Computed values

*CHCOH → *CCOH + *H on the Al/Ru-terminated RuAl(110) facet by harmonic transition-state theory on optB88-vdW//rev-vdW-DF2 (remark: the same calculation in rev-vdW-DF2 missed its lab check on barriers) -> log10(kf/s⁻¹) at 200 °C 4.6, log10(kf/s⁻¹) at 300 °C 6.2, log10(kf/s⁻¹) at 400 °C 7.4, lg(k_rev/s⁻¹) at 300 °C, site-normalised, unit coverages 7.2, base-10 logarithm of the reactive sticking coefficient at 300 °C 0.0